We ran r2SCAN ΔSCF on an In atom (with a share of the trapped electrons; neighbours O at 2.08, 2.14, 2.26, 2.31 and 2.51 Å; nearest metal Zn at 2.89 Å; 1.88 Å from the defect) at an O vacancy (charge 0; the missing O was bonded to 2 In and 2 Zn; nearest metals Zn at 1.5 Å, Zn at 1.9 Å, In at 1.9 Å, In at 2.4 Å and Ga at 3.5 Å) in amorphous InGaZnO4 (cooled at 270 K/ps) (remark: not checked against measurements; a learned potential made the glass) and found that its In 3d chemical shift in binding energy, referenced to the average of all In sites in the defect-free film is -0.45 eV.
When the substitutional-interstitial Al-N pair (Al on the Mo site) in molybdenum (space group Im-3m) (3.53 Å pair in a 108-site cell, 2 host atoms common to both first shells, N–Mo coordination number 6) is calculated with DFT (r2SCAN), the shortest N-Mo interatomic distance is 1.94 Å.
When a vacuum-separated Hf$_{0.5}$Zr$_{0.5}$O$_{2}$ (001) slab containing 6 cation planes and constructed from the tetragonal structure (space group P42/nmc) (indexed with a = 3.6 Å, b = 3.6 Å, c = 5.2 Å, alternating Hf/Zr layers, coverage of 3 H$_{2}$O per 26 Å² surface cell on each side) is calculated with PBEsol on r2SCAN+rVV10 geometries (remark: the same calculation in r2SCAN+rVV10 missed its lab check; the film left that phase as it relaxed, and what it became depends on the search), the average adsorption energy E$_{ads}$ per H$_{2}$O molecule, referenced to the clean slab (negative if favourable) is -1.099 eV.
We ran PBEsol + a Boltzmann size-effect model on Cu2As (space group P4/nmm) (averaged over orientations, single crystal with fully diffuse surfaces) (remark: not checked against measurements; its bulk resistivity comes from a calculation that missed its lab check) and found that its ρ$_{film}$ (5 nm, 295 K) is 22.8 micro-ohm cm, its ρ$_{film}$ (10 nm, 295 K) is 17.9 micro-ohm cm, its ρ$_{film}$ (20 nm, 295 K) is 15.3 micro-ohm cm and its ρ$_{film}$ (50 nm, 295 K) is 13.8 micro-ohm cm.
When gaseous Ge(NMe2)2 (name: bis(dimethylamido)germanium) is calculated with ωB97X-D3(BJ), the Hirshfeld charge on Ge is 0.23 e and the charge per NMe2 ligand (Hirshfeld) is -0.12 e.
We ran B2GP-PLYP-D3(BJ)//ωB97X-D3(BJ) on the gas-phase dissociation ZnEt(NiPr2) → ZnEt + NiPr2 (remark: not checked against measurements) and found that its 0 K bond dissociation energy is 3.09 eV.
We ran r2SCAN with half a core hole on an O atom (of a hydroxyl; neighbours Ga at 2.05 Å (which has 5 O), In at 2.28 Å (5 O), In at 2.34 Å (6 O); H at 0.991 Å; 0.99 Å from the defect) at interstitial H (charge +1; as a hydroxyl; nearest metals Ga at 2.4 Å, Zn at 2.6 Å, In at 2.6 Å, Ga at 2.7 Å and Zn at 2.9 Å) in amorphous 1:3:2 indium-gallium-zinc oxide (remark: such values missed their lab check; a learned potential made the glass) and found that its O K-edge onset energy relative to that of the same atom in the defect-free cell is 1.62 eV and its O K-edge XAS spectral centroid relative to that of the same atom in the absence of the defect is 1.10 eV.
We ran r2SCAN+rVV10 on one He atom in a-BN with sp² hybridization (TS geometry, diffusion bottleneck of a single cell, ring with 8 B and 8 N, center 2.03 Å from the nearest atom of the guest-free host, shortest contact d(He–B) = 2.17 Å) (remark: the glass is a bond-switching model) and found that its q$_{Bader}$(He) is -0.03 e, its largest single-atom displacement of the glass network is 0.17 Å and its deformation energy of the glass is 0.08 eV.
When O-vacancy defect in an a-In-Zn-O film composition of In:Zn = 1:5 (atomic) (150-atom supercell, sample 5) is calculated with DD-PBE0 + transition-state theory with r2SCAN prefactors (remark: a learned potential made the glass; not checked against measurements; the highest saddle's energy is only estimated), the diffusion activation energy of the defect (charge state +2, 100–400 °C) is 1.35 eV and the log10 of the diffusion pre-exponential factor D$_{0}$ in cm²/s, charge state +2, 100 to 400 °C is -0.5.
We ran r2SCAN+rVV10 on an I atom (bonded to Hf, and to 3 Ir of the surface) of intact adsorbed HfI4 on Ir(111) (clean surface) (at a coverage of 0.98/nm²) (remark: partly dissociated, with a bond stretched by over 18%; at best metastable, as a reacted form is lower) and found that its I–Hf bond length is 3.33 Å, its min. I-Ir bond length (to surface) is 2.71 Å, its I-Ir bond length to surface (max) is 2.81 Å and its height relative to the topmost heavy atom of the surface before adsorption is 2.3 Å.
We ran LDA + Kubo-Greenwood on PBEsol geometries on randomly placed Ru atoms on Cu sites in Cu (space group Fm-3m) (2.9 per 100 lattice sites, atoms at rest, averaged over directions) (remark: not checked against measurements; over 15% unsure, as the sampled cells differ) and found that its residual electrical resistivity is 23.3 micro-ohm cm and its residual electrical resistivity normalized by defect concentration is 8.1 μΩ cm per % of sites.
We ran hybrid DFT (HSE06) on an interstitial phosphorus atom ($\mathrm{P_{i}}$) in tetragonal barium metatitanate (space group P4mm) (atoms exchanged with reservoirs of the pure elements) (remark: the perfect host is probably unstable at 0 K; a lower state may be missing; an unsure finite-size correction; not checked against measurements) and found that its formation energy ΔE$_{f}$ with the Fermi level at the center of the bandgap is 0.00 eV, its most stable charge state with the Fermi level at midgap is 5 e and its charge-state +5 formation energy (E$_{F}$ at the VB maximum) is -8.42 eV.